Computed values

1. Q³ α-cristobalite SiO2(101) surface (4.9 SiOH nm⁻²), band of the O-H stretch of weakly hydrogen-bonded OH bonded to Si (one mode per cell) at the reacting site before the step Hf-O-H* + SiMe3(NMe2) → Hf-O-SiMe3* + HNMe2 (earlier: HfCl4 binds at O-H and loses Cl as HCl, then H2O replaces the grafted group's Cl with OH, releasing HCl (three times)), 1.6 nm² cell: DFT-PBEsol (remark: not checked against measurements) out-of-plane IR intensity per cell 13 km/mol